Calculated properties

ωB97M-V//ωB97X-D3(BJ) run on dissociation of MoBr⁻ into Mo and Br⁻ in the gas phase (remark: not checked against measurements) finished: ΔE of dissociation at 0 K = 1.22 eV
LDA on r2SCAN+rVV10 geometries run on a shorted capacitor of wurtzite Al0.67Sc0.33N (0001) between Pt(111) electrodes, 8 cation planes thick, ordered alloy with zigzag chains of the rarer cation, fcc Pt strained to fit the film, abrupt single-domain model, with 1/3 H added for each outermost cation at its top interface, polarized away from the top interface (remark: not checked against measurements) finished: out-of-plane electric field in the film (negative when opposite to the polarization) = 0.7 MV/cm